crystal; case; method; remark; result
SiGe (F-43m) with Cd on 3.12% of the Ge sites (7.3×10²⁰ cm⁻³); ordered alloy, periodic array of neutral dopants, at the undoped r2SCAN lattice, no spin-orbit coupling; HSE06 on r²SCAN geometries; "not checked against measurements; its carriers are neither clearly free nor bound"; "L-valley offset from the conduction band edge in the undoped material 0.427 eV; doping-induced shift of the L valley relative to the conduction band edge 0.016 eV"
GaAs (F-43m) with Sn on 3.12% of the As sites (6.9×10²⁰ cm⁻³); periodic array of neutral dopants, at the undoped r2SCAN lattice, no spin-orbit coupling; LAK on r²SCAN geometries; not checked against measurements; "L-valley offset from the conduction band edge in the undoped material 0.269 eV; doping-induced shift of the L valley relative to the conduction band edge 0.001 eV"
F-43m AlSb with [Be_Al] = 1.1×10²¹ cm⁻³ (6.25% of Al sites); without spin-orbit coupling, r2SCAN+rVV10 cell size and shape kept as before doping, periodically spaced neutral dopants; HSE06 on r²SCAN geometries; not checked against measurements; "L-valley offset from the conduction band edge in the undoped material 0.191 eV; doping-induced shift of the L valley relative to the conduction band edge -0.003 eV; Γ-valley offset from the conduction band edge in the undoped material 0.524 eV; doping-induced shift of the Γ valley relative to the conduction band edge -0.008 eV"
Se-doped SiGe (F-43m, 3.7×10²⁰ cm⁻³, 1.56% of Si sites substituted); neutral dopants periodically arranged in the ordered alloy, cell fixed to the undoped r2SCAN one, site point group -43m, spin-orbit interaction omitted; TASK on r²SCAN geometries; "not checked against measurements; its carriers are neither clearly free nor bound"; L-valley offset from the conduction band edge in the undoped material 0.541 eV